DFT results

When Hf at the Σ5 (210)/[001] symmetric tilt GB in body-centred cubic Mo (one solute atom per 0.89 nm²) is calculated with r²SCAN (remark: not checked against measurements), the E(solute at its as-cleaved free-surface site) − E(solute on a substitutional site in bulk Mo) is -0.72 eV.